Simulation summary

| Crystal | Symmetry | Case | Method | Remark | Result |
|---|---|---|---|---|---|
| alpha-Al2O3 | R-3c | Ca on Al's site next to Ge on Al's site, charge +2, spin 1, about C1 symmetry, nucleus: O with 3 Al at 1.86 to 1.94 Å, 1 O at 2.13 Å and 1 Ca at 2.15 Å, 5.82 Å from the atom with the most spin | r2SCAN on HSE06 geometries | - | e²qQ/h for ¹⁷O -6.12 MHz; site spin magnetisation (Voronoi-cell integration) 0.410 electrons |
| amorphous In-Zn oxide (In:Zn = 1:2) | - | O atom (of those within 4 Å) whose 1s level changes most at an O vacancy holding one H (charge +1) | r²SCAN | such values missed their lab check; a learned potential made the glass; some sites include a lasting rearrangement of the glass | average magnitude of C_Q = e²qQ/h for ¹⁷O over the 5 sites with a bonding environment of 1 In and 3 Zn 2.49 MHz |
| amorphous Ga-Zn oxide (Ga:Zn = 5:1) | - | O atom (of those within 4 Å) whose 1s level changes most at an O vacancy (charge 0) | LAK on r2SCAN geometries | such values missed their lab check; a learned potential made the glass; some sites include a lasting rearrangement of the glass | average absolute quadrupolar coupling constant C_Q of O-17, 7 sites bonded to 3 Ga 4.66 MHz; average magnitude of C_Q = e²qQ/h for ¹⁷O over the 3 sites with a bonding environment of 3 Ga and 1 Zn 1.99 MHz |
| a C dangling bond (backed by three Si, a C adatom over a second-layer C) with added NH2 near the interface of SiO2 on the polar faces of 4H-SiC | - | 0.4 Å into the amorphous SiO2 from interface 1, the Si face, (0001), of 4H-SiC against SiO2 | HISS | one site in one model; the site was built around H, so may be tight; a lower structure may be missing; its depth differs with its charge; not checked against measurements | binding energy (positive if bound) relative to a free NH2 radical, charge 0 before and after 3.72 eV; binding energy (positive if bound) relative to a free NH2 radical (Fermi level at the CBM of 4H-SiC) 3.72 eV |